First-principles data

Within hybrid DFT (HSE06), a Te_{i}[0] center in ordered ZnSe0.25Te0.75 (P-43m) (32-atom host supercell, chemical potentials taken from the elemental phases) (remark: doubtful: it includes the strain energy of another functional's geometry) is found to have a formation energy of 2.48 eV. Within DFT (PBEsol), Al2B3As3Sb2 (C2) (remark: doubtful: it relaxed to a cell whose proportions differ from the given one's by over 8%) is found to have a density of states within about 0.4 eV of the Fermi level of 0.169 states/eV per atom. Within vdW-DF3-opt2, the SrCa2Au (110) surface (P4mm) (10.6 Å thick film) is found to have a work function of 2.96 eV. Within MACE-MPA-0 (machine-learned potential), a V_{Pt}[0] center in RhCo5Pt2 (I4/mmm) (32-atom host supercell, chemical potentials taken from the elemental phases) is found to have a formation energy of 2.33 eV. The (001) surface of LaIrO4 (P21/c) (3.7 Å film) was studied in DFT (PBEsol) (remark: doubtful: this method may have relaxed the cell to another structure than the given one), where its electron affinity equals 4.21 eV. Within TASK, a Cl_{S} center (site 1 of 2) in ZrS2 (P6_3mc) (substitution level 1/16) (remark: doubtful) is found to have a net spin moment of the cell of 0.990 μB. Within DFT (PBEsol), NbMo2Pt2Si6 (Cm) is found to have a formation energy of -0.43 eV per atom. A V_{Rh}[0] center (4-fold site) in Ba2Rh3IrSn4 (P-4m2) (30-atom host supercell, chemical potentials taken from the elemental phases) was studied in GAM (remark: doubtful: it includes the strain energy of another functional's geometry), where its formation energy equals 0.77 eV.